Computed values

Task: estimate the r2SCAN meta-GGA result for Tl3Mn2CrSe6 in C2/m.
Answer: number of 6s electrons per thallium atom in filled states 1.8, centre of gravity of the occupied Tl 6s states with respect to the Fermi energy -5.13 eV, number of 6p electrons per thallium atom in filled states 1.1, number of 3d electrons per manganese atom in filled states 5.3, centre of gravity of the occupied Mn 3d states with respect to the Fermi energy -3.41 eV and number of 3d electrons per chromium atom in filled states 4.7

Q: What does r2SCAN meta-GGA give for Ba2CuIn7 in P-4m2?
A: The number of 5p electrons per indium atom in filled states is 2.3 and the centre of gravity of the occupied In 5p states with respect to the Fermi energy is -2.72 eV.